DFT results

Calculations on C-on-Si substitution near the SiO<sub>2</sub>/4H-SiC interface in polar-face model 3 (interface 1 between 4H-SiC (Si face, (0001)) and amorphous SiO<sub>2</sub>, 5.1 Å into the SiO<sub>2</sub>, 4 O nearest neighbours) with HISS (remark: one site in one model; one charge is only metastable; includes a wider rearrangement of the stack; its depth differs with its charge; the same calculation in HSE06 missed its lab check) yield a position of the -1/-2 charge transition level relative to the valence-band maximum of 4H-SiC of 4.52 eV.